Calculated properties

formula & space group & case & theory & d$_{min}$(F-Ti) [Å] & d$_{min}$(F-C) [Å] & off-center displacement of F from the vacancy at the nearest ideal C site [Å] & distance from F to the nearest Ti vacancy [Å] \\
\hline
TiC & Fm-3m & F trapped at a vacancy of Ti, F next to 5 Ti and 2 C, host C displaced off the lattice sites & DFT-r2SCAN & 2.16 & 2.61 & 0.14 & 2.3 \\